{"compound": "4H-SiC", "space_group": "P63mc", "system": "O on C's site next to interstitial F, in its lowest form at each charge", "method": "r2SCAN", "remark": "not checked against measurements", "algebraically smallest eigenvalue of P_ij, the elastic dipole tensor, in the +1 charge state with E_F at the valence-band edge (positive if the crystal expands) [eV]": 6.3, "elastic dipole tensor, middle principal component, q = +1, E_F at VBM, positive if the defect expands the lattice [eV]": 10.0, "maximum eigenvalue of the elastic dipole tensor P_ij for q = +1 and E_F = E_VBM (positive = expansive) [eV]": 25.0}
{"compound": "HfO2", "space_group": "Pca21", "system": "interstitial B, in the lowest form on its migration path", "method": "HSE06", "remark": "a rival form or path lies close; not checked against measurements", "algebraically smallest eigenvalue of P_ij, the elastic dipole tensor, in the +3 charge state with E_F at the valence-band edge (positive if the crystal expands) [eV]": 2.0, "elastic dipole tensor, middle principal component, q = +3, E_F at VBM, positive if the defect expands the lattice [eV]": 15.0, "maximum eigenvalue of the elastic dipole tensor P_ij for q = +3 and E_F = E_VBM (positive = expansive) [eV]": 20.1}
{"compound": "alpha-Al₂O₃", "system": "substitutional phosphorus impurity at the aluminum site (P_Al), energetically preferred configuration in each charge state", "method": "r2SCAN", "remark": "not checked against measurements", "algebraically smallest eigenvalue of P_ij, the elastic dipole tensor, in the +2 charge state with E_F at the valence-band edge (positive if the crystal expands) [eV]": -8.9, "elastic dipole tensor, middle principal component, q = +2, E_F at VBM, positive if the defect expands the lattice [eV]": -8.9, "maximum eigenvalue of the elastic dipole tensor P_ij for q = +2 and E_F = E_VBM (positive = expansive) [eV]": 8.7}